First-principles data

[HISS] NbW4Mo2 (Fmm2, no. 42): density of states within about 0.2 eV of the Fermi level = 0.309 states/eV per atom
[r2SCAN+rVV10] Sb3Se4 (R-3m, no. 166): density of states within about 0.2 eV of the Fermi level = 0.406 states/eV per atom
[GGA-PBEsol] (100) Rh2O3(II)-type Fe2O3 surface (Pbcn, no. 60), 13.8 Å thick film: density of states within about 0.2 eV of the Fermi level = 0.691 states/eV per atom, spin polarisation near the Fermi level = -91.18 %, largest spin moment on one atom = 2.367 μB
[GGA-PBEsol] La3CoAl3Si2, (10-10) slab, ca. 12 Å thick, in the ordered crystal's own setting: density of states within about 0.2 eV of the Fermi level = 0.601 states/eV per atom